Calculated properties

- In4Se3S [No. 156]: PET-OMAD-S+D3(BJ) (machine-learned potential) bulk modulus 36 GPa